Calculated properties

With HSE06 + one-dimensional multiphonon theory, we obtain for a substitutional Pd impurity at the Si site in α-quartz SiO$_{2}$ [#154] (N↑ − N↓ equivalent to 2 μB at q = 0 and 1 μB at q = -1, higher-lying local minimum at q = 0) (remark: a lower state was found; other routes probably dominate; depends on where the coupling is taken; such values missed their lab check badly, and real capture can be far faster) a direct non-radiative multiphonon capture cross-section for holes at room temperature, defect initially in charge state -1 of 1.1e-18 cm², a direct non-radiative multiphonon capture cross-section for holes at 150 K, defect initially in charge state -1 of 7.3e-19 cm², a direct non-radiative multiphonon capture cross-section for holes at 450 K, defect initially in charge state -1 of 2.6e-18 cm², a direct multiphonon rate coefficient for hole capture at room temperature into the defect with initial charge q = -1 of 6.5e-12 cm³/s and a thermal activation energy of σ$_{p}$ near 300 K, hole capture by the defect in charge state -1 of 0.04 eV.